Computed values

Calculations on Pt at the Zn position in ordered Mg0.25Zn0.75Se (space group P-43m) (alloy with ordered site occupancies) with hybrid DFT (HSE06) yield a nearest-neighbour distance d_NN of Pt (neighbour: Se), charge -2 of 2.41 Å and a Pt displacement from the ideal lattice site, charge state -2 of 1.07 Å.